r2SCAN on r2SCAN+rVV10 geometries gives intact adsorbed aniline on uncovered (0001) face of ruthenium (adsorbate coverage of 0.99 per nm²) a work function of the adsorbate-covered surface of 3.52 eV.